Computed values

otherwise H-covered Si(001)-2×1 with rebonded SB steps, reaction Sb(CH3)3(g) → Sb(CH3)2* + CH3* (dissociative adsorption) at two neighbouring rebonded atoms at a step's foot (bare Si and bare Si), 4.73 nm² cell
functional: transition-state theory on HSE06-D3(BJ)//r2SCAN+rVV10
remark: r2SCAN+rVV10 missed its lab check on barriers
log10 of the rate constant of crossing the barrier in s⁻¹ (from the adsorbed state, 1000 °C): 6.8

α-cristobalite SiO2(101) with a surface NH2 density of 4.9 nm⁻², reaction N-H* + SiH3(NiPr2) → N-SiH3* + HNiPr2 (first ligand exchange), simulation cell of area 1.63 nm²
functional: transition-state theory on HSE06-D3(BJ)//r2SCAN+rVV10
remark: r2SCAN+rVV10 missed its lab check on barriers; the surface is metastable, as it has a lower form
log10 of the rate constant of crossing the barrier in s⁻¹ (from the adsorbed state, 100 °C): -4.7
log10 of the rate constant of crossing the barrier in s⁻¹ (from the adsorbed state, 200 °C): -1.2
log10 of the rate constant of crossing the barrier in s⁻¹ (from the adsorbed state, 300 °C): 1.1
log10 of the rate constant of crossing the barrier in s⁻¹ (from the adsorbed state, 400 °C): 2.7